Computed values

With BEEF-vdW on rev-vdW-DF2 geometries, we obtain for an ordered monolayer of the thiol C11H24OS (R-SH → RS* + H*, R = 11-hydroxyundecyl, H* on a surface anion) on bare (-111) surface of the monoclinic polymorph of ZrO2 (coverage 2.25 molecules nm⁻², 1 per surface cell) (remark: not checked against measurements) an energy change per molecule on reaction of the gas with the uncoated surface (negative if energy is released) of -1.75 eV.

Calculations on an ordered monolayer of the alcohol C12H26O (R-OH → RO* + H*, R = dodecyl, H* on a surface anion) on bare rutile SnO2(110) (4.66 molecules per nm², 2 per cell) with optB88-vdW on rev-vdW-DF2 geometries (remark: not checked against measurements; sensitive to the slab's thickness; protons moved, so the layer isn't quite the equation's product) yield an energy change per molecule on reaction of the gas with the uncoated surface (negative if energy is released) of -2.74 eV.

Calculations on an ordered monolayer of the sulfonic acid C8H18O3S (R-SO3H → RSO3* + ½ H2, R = octyl) on bare Ir(111) (3.93 molecules per nm², 1 per cell) with r2SCAN+rVV10 on rev-vdW-DF2 geometries (remark: not checked against measurements; a thicker slab probably binds a little more strongly) yield an energy change per molecule on reaction of the gas with the uncoated surface (negative if energy is released) of -1.76 eV.

Calculations on an ordered monolayer of the phosphonic acid C6H7O3P (R-PO(OH)2 → RPO3* + H2, R = phenyl) on bare Ta(110) (3.72 molecules per nm², 2 per cell) with rev-vdW-DF2 (remark: not checked against measurements) yield an energy change per molecule on reaction of the gas with the uncoated surface (negative if energy is released) of -4.37 eV, a monolayer formation energy per unit area from the uncoated surface and the gas (negative if favourable) of -16.3 eV/nm² and a work function of the bare surface of 4.99 eV.

With BEEF-vdW on rev-vdW-DF2 geometries, we obtain for an ordered monolayer of the thiol C7H8S (R-SH → RS* + H*, R = benzyl, H* on a surface anion) on pristine (0001) face of the α polymorph of Al2O3 (coverage 3.41 molecules nm⁻², 2 per surface cell) (remark: not checked against measurements) an energy change per molecule on reaction of the gas with the uncoated surface (negative if energy is released) of -1.59 eV.

With rev-vdW-DF2, we obtain for an ordered monolayer of the carboxylic acid C7H6O2 (R-COOH → RCOO* + H*, R = phenyl, H* on a surface anion) on unfunctionalized MgO(100) (coverage 3.79 molecules nm⁻², 2 per surface cell) (remark: not checked against measurements) an energy change per molecule on reaction of the gas with the uncoated surface (negative if energy is released) of -1.79 eV and a monolayer formation energy per unit area from the uncoated surface and the gas (negative if favourable) of -6.8 eV/nm².

With r2SCAN+rVV10 on rev-vdW-DF2 geometries, we obtain for an ordered monolayer of the carboxylic acid C7H5F9O2 (R-COOH → RCOO* + ½ H2, R = 1H,1H,2H,2H-perfluorohexyl) on bare Ag(111) (2.32 molecules per nm², 1 per cell) (remark: not checked against measurements) an energy change per molecule on reaction of the gas with the uncoated surface (negative if energy is released) of -1.00 eV and a work function of the bare surface of 4.53 eV.

Calculations on an ordered monolayer of the amine C18H39N (R-NH2 → RNH2*, R = octadecyl) on bare Ru(0001) (3.97 molecules per nm², 1 per cell) with optB88-vdW on rev-vdW-DF2 geometries (remark: not checked against measurements) yield an energy change per molecule on reaction of the gas with the uncoated surface (negative if energy is released) of -3.21 eV.

With BEEF-vdW on rev-vdW-DF2 geometries, we obtain for an ordered monolayer of the carboxylic acid C19H38O2 (R-COOH → RCOO* + ½ H2, R = octadecyl) on unfunctionalized TiN(100) (coverage 4.48 molecules nm⁻², 2 per surface cell) (remark: not checked against measurements) an energy change per molecule on reaction of the gas with the uncoated surface (negative if energy is released) of -3.41 eV and a work function of the bare surface of 3.14 eV.

Calculations on an ordered monolayer of the alkene C20H40 (C-H* + R-CH=CH2 → C-CH2CH2R*, R = octadecyl) on H-saturated diamond(111) with a single H bonded to each surface C atom (coverage 4.56 molecules nm⁻², 1 per surface cell) with r2SCAN+rVV10 on rev-vdW-DF2 geometries (remark: not checked against measurements) yield an energy change per molecule on reaction of the gas with the uncoated surface (negative if energy is released) of -1.95 eV.

Calculations on an ordered monolayer of the sulfonic acid C18H38O3S (R-SO3H → RSO3* + H*, R = octadecyl, H* on a surface anion) on β-Ga2O3, clean (010) surface (coverage 4.37 molecules nm⁻², 3 per surface cell) with rev-vdW-DF2 (remark: not checked against measurements; the uncoated surface has a lower, rebuilt form) yield an energy change per molecule on reaction of the gas with the uncoated surface (negative if energy is released) of -4.12 eV and a monolayer formation energy per unit area from the uncoated surface and the gas (negative if favourable) of -18.0 eV/nm².

With optB88-vdW on rev-vdW-DF2 geometries, we obtain for an ordered monolayer of the amine C8H19N (R-NH2 → RNH2*, R = octyl) on bare WC(0001), ending in W (coverage 5.47 molecules nm⁻², 2 per surface cell) (remark: not checked against measurements) an energy change per molecule on reaction of the gas with the uncoated surface (negative if energy is released) of -1.86 eV.